First-principles data

Compound & Symmetry & Method & Occupation n_5p per In atom & Occupied In 5p band center relative to the Fermi level [eV] \\
\hline
In$_3$Pd$_2$RhMg$_3$ & P$\bar{6}$2m & r2SCAN & 2.5 & -3.05 \\